| Crystal | Symmetry | System | Theory | Result |
|---|---|---|---|---|
| Cu2AlSb | Pmn2_1 | uniaxially strained by +1.5% along [001] | DFT-PBE | longest distance from Al to its first shell of neighbours 2.645 Å; mean transverse strain -0.725 % |
| YGaAl2N4 | C2/m | uniaxially strained by +1% along [100] | DFT-r2SCAN | longest distance from Al to its first shell of neighbours 2.225 Å; mean transverse strain -0.207 % |
| Mg3Al2N4 | C2/c | +3% (100) biaxial strain | DFT-PBE | longest distance from Al to its first shell of neighbours 1.956 Å; strain normal to the (100) plane -3.185 % |
| RhAl5 | Amm2 | uniaxially strained by +1.5% along [010] | DFT-PBEsol | longest distance from Al to its first shell of neighbours 3.007 Å; mean transverse strain -0.325 % |
| Al2PAs | Pmn2_1 | -0.8% (001) biaxial strain | DFT-PBEsol | longest distance from Al to its first shell of neighbours 2.450 Å; strain normal to the (001) plane 0.418 % |
| GaAlS3 | Cc | -0.75% (001) biaxial strain | DFT-r2SCAN | longest distance from Al to its first shell of neighbours 2.301 Å; strain normal to the (001) plane 0.268 % |
| In2GaAlSbAs3 | Cm | uniaxially strained by -4.5% along [100] | DFT-PBEsol | longest distance from Al to its first shell of neighbours 2.540 Å; mean transverse strain 1.238 % |
| Ir2CoAl3 | C2/m | uniaxially strained by -1.2% along [010] | DFT-PBEsol | longest distance from Al to its first shell of neighbours 3.060 Å; mean transverse strain 0.411 % |
| CoPt2NiAl4 | Amm2 | +1.5% (001) biaxial strain | DFT-PBEsol | longest distance from Al to its first shell of neighbours 3.129 Å; strain normal to the (001) plane -1.653 % |
| AlB2N3 | Cmcm | - | rev-vdW-DF2 | longest distance from Al to its first shell of neighbours 1.819 Å |
| Ga3AlSbPAs2 | Pm | +0.75% (001) biaxial strain | DFT-PBEsol | longest distance from Al to its first shell of neighbours 2.495 Å; strain normal to the (001) plane -0.414 % |
| Ni2AlAs | Pmn21 | +1.6% biaxial strain in the (001) plane | DFT-PBE | longest distance from Al to its first shell of neighbours 2.863 Å; strain normal to the (001) plane -1.896 % |
| Al6Sb5As | Pm | uniaxially strained by +3% along [100] | DFT-PBEsol | longest distance from Al to its first shell of neighbours 2.742 Å; mean transverse strain -0.759 % |
| Y2Sc2AlN5 | Cm | uniaxially strained by -2.4% along [100] | DFT-PBEsol | longest distance from Al to its first shell of neighbours 2.325 Å; mean transverse strain 0.639 % |
| AlCl3 | C2/m | P = 1 GPa | PBE+D3(BJ) | longest distance from Al to its first shell of neighbours 2.322 Å; change in volume -4.596 % |
| Ga3AlP3As | Cm | +2.4% biaxial strain in the (001) plane | DFT-PBE | longest distance from Al to its first shell of neighbours 2.482 Å; strain normal to the (001) plane -2.122 % |
| Zn2GaAl3O8 | Cm | +0.75% biaxial strain in the (001) plane | DFT-PBE | longest distance from Al to its first shell of neighbours 2.050 Å; strain normal to the (001) plane -0.809 % |
| monoclinic GaAlO3 | C2/m | -3% biaxial strain in the (001) plane | DFT-PBEsol | longest distance from Al to its first shell of neighbours 1.792 Å; strain normal to the (001) plane 2.093 % |
| Ga3AlAs2Bi2 | Pm | +2% (001) biaxial strain | DFT-PBE | longest distance from Al to its first shell of neighbours 2.788 Å; strain normal to the (001) plane -1.047 % |
| CoNiAl2 | Cmmm | +0.5% biaxial strain in the (001) plane | DFT-PBEsol | longest distance from Al to its first shell of neighbours 2.925 Å; strain normal to the (001) plane -0.567 % |
| InGa2AlO6 | Cm | -1.6% (001) biaxial strain | DFT-PBEsol | longest distance from Al to its first shell of neighbours 1.797 Å; strain normal to the (001) plane 1.075 % |
| GaAl3P3As | Cm | +2% biaxial strain in the (001) plane | DFT-PBEsol | longest distance from Al to its first shell of neighbours 2.479 Å; strain normal to the (001) plane -1.619 % |
| TaAlF5 | Immm | - | PBE+D3(BJ) | longest distance from Al to its first shell of neighbours 1.858 Å |
| Ga2Al3P3As2 | Cm | -3% (100) biaxial strain | DFT-PBE | longest distance from Al to its first shell of neighbours 2.456 Å; strain normal to the (100) plane 1.966 % |